Simulation summary

1. a regular Ga-O bond near the interface of amorphous SiO2 on β-Ga2O3(-201), 0.0 Å into the β-Ga2O3 from interface 1, total charge 0, reaction: Ga-O + HF → Ga-F + H-O: r2SCAN+rVV10 (remark: one path at one site in one model; may include a change elsewhere in the stack; not checked against measurements) relative energy of the initial state (zero: separated neutral site and HF gas molecule) -0.13 eV, FS energy referenced to the separated reactants, neutral site and gas-phase HF -0.02 eV